Computed values

Within r2SCAN+rVV10, Rb2Li2PuTe4 (space group C2/m) is found to have a hole effective mass at 2° from the a axis of 0.93 m_e, a b-axis hole effective mass of 5.2 m_e and a hole eff. mass (2° from ab-plane normal) of 20 m_e.
C15H11NOS2 (space group P-1) was studied in r2SCAN+rVV10, where its hole effective mass m_h* at 3° to the [1−1−1] axis equals 1.2 m_e, its hole effective mass m_h* at 14° to the [1−11] axis equals 16 m_e and its hole effective mass m_h* at 21° to the [110] axis equals 33 m_e.
Cd3Tl4F10 (space group I4/mmm) was studied in r2SCAN, where its ab-plane hole mass equals 2.0 m_e and its c-axis hole effective mass equals 13 m_e.
double perovskite Ti2FeCaO6 was studied in r2SCAN+U, where its ab-plane hole mass equals 13 m_e and its c-axis hole effective mass equals 9.7 m_e.